Simulation summary

A neutral tellurium monovacancy in LiGeSbTe<sub>3</sub> (P1) (Te-rich) was studied in r²SCAN+rVV10, where its defect formation energy equals 1.77 eV. Within DFT-LDA, Al<sub>4</sub>HfC<sub>4</sub> (P-3m1) is found to have a shear modulus of 129 GPa and a Young's modulus of 316 GPa. Within HSE, InSbTe<sub>3</sub> (R3m) is found to have a theoretical least direct gap of 0.87 eV. WBa<sub>2</sub>O<sub>5</sub> (Pnma) was studied in a calculation of effective masses (r²SCAN on HSE06's structure, without spin-orbit coupling), where its density-of-states mass of the electrons equals 4.62 mₑ, its density-of-states mass of the holes equals 8.90 mₑ, its mean hole mass equals 5.89 mₑ, its electrons' least distance to the next band, among the states near their edge equals 0.00 eV, its electron mass in the lightest direction equals 0.58 mₑ and its electron mass in the heaviest direction equals 24.96 mₑ.